DFT results

HISS predicts that SrMg2In (F-43m) (remark: without LO-TO splitting) has a highest optical phonon frequency at Γ of 192 1/cm.
GGA-PBEsol predicts that monoclinic O1 Rb2 Se2 Zn2 (No. 12) (+2% [100] uniaxial strain, lateral dimensions fixed) has a static dielectric constant of 10.5.
r²SCAN gives rhombohedral cesium silver yttrium chloride CsAg2YCl6 (No. 148) a calculated density of 3.219 g/cm³, an average distance from each atom to its closest neighbor of 2.757 Å, a length of lattice vector a of 6.833 Å, a length of lattice vector c of 24.89 Å and a ⟨d⟩ from the Cs site to its 6 NNs of 3.504 Å.
r2SCAN+rVV10 predicts that Mg6NiPtPd4 (I4/mmm) has a D(E) averaged from about 0.4 eV below to about 0.4 eV above EF of 0.291 states/eV per atom and a ΔH_mix relative to Mg3PtPd2 (P4/mmm) and Mg3NiPd2 (P4/mmm) of -8.557 meV atom⁻¹.
r²SCAN predicts that cubic silver tin antimonide Ag2SnSb (No. 225) has a volume of 22.5 Å3/atom.
r2SCAN+D3(BJ) predicts that monoclinic Bi3 Sb1 Se6 (No. 6) has a volume of 28.6 Å3/atom.
HSE06 predicts that monoclinic ordered LiMgAl0.5Ga0.5O3 (No. 5) (remark: without LO-TO splitting) has a highest optical phonon frequency at Γ of 635 1/cm.
PBEsol on HSE06 bands with spin–orbit coupling predicts that tetragonal beryllium cadmium oxide BeCdO2 (No. 122) (ε_[100] = -2%, uniaxial) has an electron mobility (directional average, 300 K) of 120.4 cm2/V·s, a longitudinal electron mobility (parallel to stress, 300 K) of 131.4 cm2/V·s and a μn (⊥ stress, avg., 300 K) of 114.8 cm2/V·s.
HISS predicts that double perovskite Ba2ScNbO6 has a calculated E_gap of 4.98 eV.
PET-MAD-S 1.6 (machine-learned potential) gives rhombohedral indium selenide In4Se3 (No. 166) a lowest zone-center optical phonon frequency (negative if imaginary) of -37.78 1/cm.
r2SCAN+SOC gives tetragonal strontium gold palladium silicide SrAuPdSi2 (No. 119) a D(E) averaged from about 0.2 eV below to about 0.2 eV above EF of 0.420 states/eV per atom.
SCAN+rVV10 predicts that ScAlN2 (Pmc21) (remark: doubtful: it relaxed to a cell whose proportions differ from the given one's by over 8%) has a volume of 12.0 Å3/atom.
HISS predicts that tetragonal Ca-Zn-Ga-Al compound CaZnGa2Al (No. 119) (+1.5% (001) biaxial strain) has a calculated E_gap of 0.00 eV.
MACE-MPA-0 (machine-learned potential) gives monoclinic Ga4 S2 Se3 (No. 12) a heat of formation of -0.45 eV atom⁻¹.
SevenNet-l3i5 (machine-learned potential) gives rhombohedral N1 Si1 Ti2 (No. 160) a volume of 12.5 Å3/atom.
r²SCAN predicts that tetragonal Au-Ag-Zn compound Au2AgZn (No. 123) (at 16 GPa) (remark: without LO-TO splitting) has a highest optical phonon frequency at Γ of 213 1/cm.
r²SCAN predicts that tetragonal Zr-Pd compound ZrPd3 (No. 139) has an intrinsic resistivity at 300 K of 9.7 μΩ·cm.
r2SCAN+rVV10 gives zinc-blende AlN (ε_[110] = -1%, uniaxial) a strain-induced change in total energy of 1.128 meV atom⁻¹ and a σ_uniaxial (tensile > 0) of -3.499 GPa.
mTASK predicts that NaMgHgSb (F-43m) has a calculated direct gap Eg,dir of 1.190 eV.
SCAN0 gives tetragonal ordered Cd0.25Mg0.75O (No. 115) a calculated direct gap Eg,dir of 4.284 eV.
r2SCAN+rVV10 predicts that orthorhombic Hg1 Mn3 S1 Te3 (No. 38) (remark: not the ground state) has a heat of formation of -0.50 eV atom⁻¹.
GGA-PBEsol predicts that trigonal ordered CdBeS0.5Te1.5 (No. 156) has an electron effective mass of 0.16 mₑ.
r²SCAN predicts that tetragonal ordered In0.75Ga0.25Sb (No. 121) has a heat of formation of -0.24 eV atom⁻¹.
HSE06 gives tetragonal chromium tungsten antimonide Cr3WSb8 (No. 89) (-2.4% (110) biaxial strain) a D(E) averaged from about 0.4 eV below to about 0.4 eV above EF of 0.404 states/eV per atom, a spin polarization near the Fermi level of 21.10 %, a maximum site-projected spin moment of 4.078 μB, a strain-induced change in total energy of 12.65 meV atom⁻¹ and a mean in-plane normal stress in the tension-positive convention of -3.979 GPa.
r2SCAN+D3(BJ) predicts that Mg4SO3 (Amm2) has a mean clamped-ion dielectric constant of 3.182 and a mean long-wavelength refractive index of 1.784.
vdW-DF-C09 predicts that Ir2CuAl4 (R-3m) has a D(E) averaged from about 0.2 eV below to about 0.2 eV above EF of 0.260 states/eV per atom.
r²SCAN gives cubic Cu6 O8 Si1 (No. 216) a lowest zone-center optical phonon frequency (negative if imaginary) of -42.00 1/cm.
GGA-PBEsol predicts that trigonal barium lanthanum gold arsenide BaLaAu2As2 (No. 164) has a volume of 24.9 Å3/atom.
HSE06 gives trigonal tantalum vanadium carbide Ta5VC3 (No. 156) a D(E) averaged from about 0.2 eV below to about 0.2 eV above EF of 0.234 states/eV per atom.
In experiments on MgTe (zincblende, F-43m) at ambient pressure, the band gap is 3.4 eV (direct, low temperature). HSE06 predicts that tetragonal magnesium telluride MgTe (No. 136) (at 1.5 GPa) has a calculated E_gap of 3.42 eV.
PET-OMAD-S (machine-learned potential) predicts that monoclinic InTaO4 has a Hill-averaged shear modulus GH of 68.47 GPa, a Young's modulus (Voigt–Reuss–Hill average) of 181.8 GPa, a Poisson's ratio (Hill) of 0.327, a polycrystalline P-wave velocity of 5.689 km/s, a transverse elastic wave velocity in the polycrystal of 2.883 km/s and a θD from the mean sound velocity of 419.2 K.
mBEEF gives monoclinic Ti-Ta-Nb compound TiTa2Nb2 (No. 12) a volume of 17.3 Å3/atom.